| formula | space group | system | theory | result |
|---|---|---|---|---|
| trigonal Zr3TiAs4 | P3m1 | point defect V(As)^{0} (site 1 of 4), 32 atoms/cell | r2SCAN meta-GGA | electronic DOS in a window of about ±0.4 eV centered on the Fermi energy 0.463 states/eV per atom |
| θ-Al2Cu | I4/mcm | Ni substituting for Al, 6.25% Ni | DFT-LDA | electronic DOS in a window of about ±0.4 eV centered on the Fermi energy 0.348 states/eV per atom |
| TaSe2 | P-6m2 | Mg substituting for Ta (site 3 of 3), 1 in 16 | HSE06+D3(BJ) | electronic DOS in a window of about ±0.4 eV centered on the Fermi energy 0.459 states/eV per atom |
| trigonal Zr3S2Te4 | P3m1 | point defect Se(S) (site 1 of 2), 25% Se doping | HSE06+D3(BJ) | electronic DOS in a window of about ±0.4 eV centered on the Fermi energy 0.173 states/eV per atom |
| tetragonal Ta4WRu3 | I4/mmm | - | optB88-vdW | electronic DOS in a window of about ±0.4 eV centered on the Fermi energy 0.893 states/eV per atom |
| orthorhombic Zr3Ti4As4 | Immm | - | DFT (PBEsol) | electronic DOS in a window of about ±0.4 eV centered on the Fermi energy 0.661 states/eV per atom; VRH shear modulus G 77.33 GPa; Young's modulus (Voigt–Reuss–Hill average) 196.8 GPa; νH 0.273 |
| cubic Cr | Pm-3n | point defect Ni(Cr) (14-fold site), 1 out of 32 | r2SCAN meta-GGA | electronic DOS in a window of about ±0.4 eV centered on the Fermi energy 0.792 states/eV per atom |
| FeCo2AlC | P2/m | Mo substituting for Fe, 1 in 6 | r2SCAN+rVV10 | electronic DOS in a window of about ±0.4 eV centered on the Fermi energy 0.601 states/eV per atom; near-EF spin polarization -32.79 %; total spin magnetic moment of the cell 20.54 μ_B; highest spin moment of any atom 2.127 μ_B |